Calculated properties

AlN (wurtzite), Sr content 25% and Sn content 25% of cation sites, zero stress, single Al24Sr12Sn12N48 SQS, monodomain state / r2SCAN (remark: not checked against measurements; the gap is narrow, which makes responses unsure) / stiffness coefficient C11: 185 GPa / stiffness coefficient C12: 92 GPa / stiffness coefficient C13: 79 GPa / stiffness coefficient C33: 204 GPa / stiffness coefficient C44: 57 GPa
polar orthorhombic HfO2 (space group Pca2_1) with 3.12% of the cations replaced by Sc and 3.12% by P, zero external stress, one Hf30ScPO64 SQS supercell, one domain, index 1 for the long axis and 3 for the polar axis, pointing along P relative to fluorite / r²SCAN+rVV10 (remark: not checked against measurements) / stiffness coefficient C11: 365 GPa / stiffness coefficient C22: 383 GPa / stiffness coefficient C33: 380 GPa / stiffness coefficient C23: 134 GPa / stiffness coefficient C13: 114 GPa / stiffness coefficient C12: 141 GPa
wurtzite GaN with Be on 16.7% of the cation sites and Ge on 16.7% of the cation sites, stress-free, one quasi-random Ga32Be8Ge8N48 cell, single domain / HSE06 (remark: not checked against measurements) / stiffness coefficient C11: 366 GPa / stiffness coefficient C12: 122 GPa / stiffness coefficient C13: 92 GPa / stiffness coefficient C33: 400 GPa / stiffness coefficient C44: 105 GPa
oxygen-deficient ferroelectric o-phase Hf0.5Zr0.5O2 (Pca2_1), uncompensated, O-site vacancy fraction 3.12%, single-domain (001) epitaxial film at -2% in-plane biaxial strain, single Hf16Zr16O62 SQS, 1 ∥ long axis, 3 ∥ polarization defined relative to the fluorite phase / LDA (remark: not checked against measurements) / stiffness coefficient C11: 455 GPa / stiffness coefficient C22: 393 GPa / stiffness coefficient C33: 384 GPa / stiffness coefficient C23: 147 GPa / stiffness coefficient C13: 152 GPa / stiffness coefficient C12: 213 GPa
polar o-ZrO2 co-doped with cation-site Al (3.12%) and anion-site Cl (1.56%), zero external stress, one Zr31AlO63Cl SQS supercell, one domain, index 1 for the long axis and 3 for the polar axis, pointing along P relative to fluorite / r²SCAN+rVV10 (remark: not checked against measurements) / stiffness coefficient C11: 339 GPa / stiffness coefficient C22: 378 GPa / stiffness coefficient C33: 370 GPa / stiffness coefficient C23: 123 GPa / stiffness coefficient C13: 96 GPa / stiffness coefficient C12: 131 GPa
ZnO (wurtzite), Na content 16.7% and B content 16.7% of cation sites, zero stress, single Zn32Na8B8O48 SQS, monodomain state / HSE06 (remark: not checked against measurements) / stiffness coefficient C11: 129 GPa / stiffness coefficient C12: 63 GPa / stiffness coefficient C13: 50 GPa / stiffness coefficient C33: 125 GPa / stiffness coefficient C44: 32 GPa
wurtzite GaN containing 4.17 at.% chromium relative to total cations, zero stress, single Ga46Cr2N48 SQS, monodomain state / HSE06 (remark: not checked against measurements) / stiffness coefficient C11: 319 GPa / stiffness coefficient C12: 177 GPa / stiffness coefficient C13: 101 GPa / stiffness coefficient C33: 385 GPa / stiffness coefficient C44: 92 GPa
Sc-doped wurtzite Zn0.67Mg0.33O with Sc on 8.33% of cation sites and charge-compensating vacancies on 4.17% of cation sites, zero stress, single Zn26Mg16Sc4O48 SQS, monodomain state / r²SCAN+rVV10 (remark: not checked against measurements) / stiffness coefficient C11: 188 GPa / stiffness coefficient C12: 117 GPa / stiffness coefficient C13: 104 GPa / stiffness coefficient C33: 97 GPa / stiffness coefficient C44: 42 GPa
polar o-Hf0.5Zr0.5O2 co-doped with cation-site Y (3.12%) and anion-site F (1.56%), zero external stress, one Zr16Hf15YO63F SQS supercell, one domain, index 1 for the long axis and 3 for the polar axis, pointing along P relative to fluorite / r²SCAN+rVV10 (remark: not checked against measurements) / stiffness coefficient C11: 387 GPa / stiffness coefficient C22: 398 GPa / stiffness coefficient C33: 386 GPa / stiffness coefficient C23: 130 GPa / stiffness coefficient C13: 115 GPa / stiffness coefficient C12: 151 GPa
polar orthorhombic (Pca21) ZrO2 with Sr on 6.25% of the cation sites and W on 6.25% of the cation sites, stress-free, one quasi-random Zr28Sr2W2O64 cell, single domain, axis 1 the long one and 3 along the polarization as counted from fluorite / PBEsol (remark: not checked against measurements) / stiffness coefficient C11: 308 GPa / stiffness coefficient C22: 344 GPa / stiffness coefficient C33: 333 GPa / stiffness coefficient C23: 119 GPa / stiffness coefficient C13: 99 GPa / stiffness coefficient C12: 124 GPa
polar o-HfO2 co-doped with cation-site Y (6.25%) and anion-site H (3.12%), zero external stress, one Hf30Y2O62H2 SQS supercell, one domain, index 1 for the long axis and 3 for the polar axis, pointing along P relative to fluorite / r²SCAN+rVV10 (remark: not checked against measurements) / stiffness coefficient C11: 391 GPa / stiffness coefficient C22: 403 GPa / stiffness coefficient C33: 394 GPa / stiffness coefficient C23: 132 GPa / stiffness coefficient C13: 116 GPa / stiffness coefficient C12: 153 GPa
polar o-Hf0.5Zr0.5O2 co-doped with cation-site Y (6.25%) and anion-site H (3.12%), zero external stress, one Hf15Zr15Y2O62H2 SQS supercell, one domain, index 1 for the long axis and 3 for the polar axis, pointing along P relative to fluorite / PBEsol (remark: not checked against measurements) / stiffness coefficient C11: 363 GPa / stiffness coefficient C22: 375 GPa / stiffness coefficient C33: 367 GPa / stiffness coefficient C23: 127 GPa / stiffness coefficient C13: 114 GPa / stiffness coefficient C12: 145 GPa